First-principles data

Within PET-MAD-S 1.6 (machine-learned potential), monoclinic Ga6S6TeSe2 (C2/m, No. 12) (remark: doubtful: it includes the strain energy of another functional's geometry) is found to have an enthalpy of mixing ΔH_mix from the R-3m end members Ga2S2Te and Ga2S2Se of 13.75 meV/atom.